compound & symmetry & system & functional & on-site force constant of Ir (softest direction) [eV/Å²] & on-site force constant of Ir (intermediate direction) [eV/Å²] & on-site force constant of Ir (stiffest direction) [eV/Å²] \\
\hline
C (carbon) & Fd$\bar{3}$m & substitutional iridium (Ir$_{\mathrm{C}}$), charge -1 & r2SCAN & 54.5 & 54.5 & 63.4 \\